According to r2SCAN+rVV10, an N atom (in C2H6N; bonded to 2 C, and to Ge of the surface) of the adsorbed product of the step Hf(NMe2)3* → Hf(NMe2)2* + NMe2* (earlier: Hf(NMe2)4 dissociates at its bond to NMe2) on clean Ge(100)-p(2×2) surface with asymmetric dimers (coverage 0.78 per nm²) (remark: the product may have lower forms) has a bond length N-C of 1.45 Å, a bond length N-Ge (to the surface) of 1.88 Å and a height above the adsorbate-free surface's top heavy atom of 1.3 Å.

According to r2SCAN+rVV10, an N atom (bonded to 2 C and Hf, and to Mo of the surface; one of 3 alike) of intact adsorbed Hf(NEt2)4 on bare Mo(110) (coverage 0.65 per nm²) has a bond length N-C of 1.48 Å, a bond length N-Hf of 2.21 Å, a bond length N-Mo (to the surface) of 2.41 Å and a height above the adsorbate-free surface's top heavy atom of 2.5 Å.

According to r2SCAN+rVV10, an N atom (in C8H24N4Ta; bonded to 2 C and Ta, and to Hf of the surface) of the adsorbed product of the step O-H* + Ta(NMe2)5 → O-Ta(NMe2)4* + HNMe2 on amorphous HfO2 with 6.7 OH per nm² (coverage 0.84 per nm²) (remark: one small patch, and a learned potential made the glass; the product may have lower forms) has a bond length N-C of 1.46 Å, a bond length N-Ta of 2.25 Å, a bond length N-Hf (to the surface) of 2.31 Å and a height above the adsorbate-free surface's top heavy atom of 0.6 Å.

According to r2SCAN+rVV10, an N atom (in C3H9NOZr; bonded to 2 C and Zr) of the adsorbed product of the step (O)2Zr(NEtMe)2* + H2O → (O)2Zr(NEtMe)(OH)* + HNEtMe (earlier: Zr(NEtMe)4 binds at O-H and loses NEtMe as HNEtMe, then the grafted group loses NEtMe as HNEtMe to another O-H) on hydroxylated monoclinic ZrO2(-111), with 4.5 bridging OH per nm² (coverage 0.75 per nm²) (remark: the product may have lower forms) has a bond length N-C of 1.45 Å, a bond length N-Zr of 2.05 Å and a height above the adsorbate-free surface's top heavy atom of 2.9 Å.

According to r2SCAN+rVV10, an N atom (in C8H24N4Ta; bonded to 2 C and Ta, and to W of the surface; one of 3 alike) of the adsorbed product of the step Ta(NMe2)5 → Ta(NMe2)4* + NMe2* on clean W(110) (coverage 0.88 per nm²) (remark: the product may have lower forms) has a bond length N-C of 1.47 Å, a bond length N-Ta of 2.08 Å, a bond length N-W (to the surface) of 2.31 Å and a height above the adsorbate-free surface's top heavy atom of 2.4 Å.

At the r2SCAN+rVV10 level, an N atom (bonded to 2 C and Hf, and to Si of the surface; one of 2 alike) of intact adsorbed Hf(NMe2)4 on clean, dimerized Si0.5Ge0.5(100) with p(2x2) dimer buckling (coverage 0.82 per nm²) (remark: one random arrangement of the alloy; a bond of the surface opens) shows a bond length N-C of 1.48 Å, a bond length N-Hf of 2.36 Å, a bond length N-Si (to the surface) of 1.85 Å and a height above the adsorbate-free surface's top heavy atom of 1.2 Å.

At the r2SCAN+rVV10 level, an N atom (in C2H6N; bonded to 2 C, and to Ir of the surface) of the adsorbed product of the step Ti(NMe2)3* → Ti(NMe2)2* + NMe2* (earlier: Ti(NMe2)4 dissociates at its bond to NMe2) on clean Ir(111) (coverage 0.98 per nm²) (remark: the product may have lower forms) shows a bond length N-C of 1.44 Å, a bond length N-Ir (to the surface) of 1.98 Å and a height above the adsorbate-free surface's top heavy atom of 2.2 Å.

At the r2SCAN+rVV10 level, an N atom (in C7H14HfN3; bonded to 2 C and Hf; accepting an H bond from O) of the adsorbed product of the step O-Hf(C5H5)(NMe2)2* + N2H4 → O-Hf(C5H5)(NMe2)(NHNH2)* + HNMe2 (earlier: HfCp(NMe2)3 binds at O-H and loses NMe2 as HNMe2) on silanol-terminated SiO2 (α-cristobalite, (101) face) with 4.9 single ≡Si–OH sites per nm² (coverage 0.61 per nm²) (remark: the product may have lower forms) shows a bond length N-C of 1.46 Å, a bond length N-Hf of 2.09 Å, a hydrogen-bond length from H to its acceptor (accepted from O) of 1.90 Å and a height above the adsorbate-free surface's top heavy atom of 2.1 Å.